{"compound": "intermetallic Nb5Mo4Ru", "space_group": "P4/mmm", "system": "(110) surface, 9.0 Å thick", "method": "HSE06", "work function [eV]": 4.5}
{"compound": "bismuth arsenide Bi4As3", "space_group": "R-3m", "system": "neutral interstitial As, 28-atom supercell", "method": "r2SCAN", "largest shift of a host atom [Å]": 0.825}
{"compound": "gold aluminum sulfide AuAlS2", "space_group": "P42/m", "method": "MACE-MPA-0 (machine-learned potential)", "bulk modulus [GPa]": 8}
{"compound": "Ca2Pt2Pd2P3", "space_group": "I-4m2", "system": "(100) surface, 4.1 Å film", "method": "optB88-vdW", "density of states within about 0.2 eV of the Fermi level [states/eV per atom]": 0.527}